Computed values

DFT-LDA gives NiAs-type AlP (+0.5% biaxial strain in the (0001) plane) a density of states within about 0.2 eV of the Fermi level of 0.159 states/eV per atom, a mean Fermi velocity of 6.174 10⁵ m/s, an energy relative to the unstrained cell of 0.629 meV/atom and a mean in-plane stress, positive in tension of 1.091 GPa.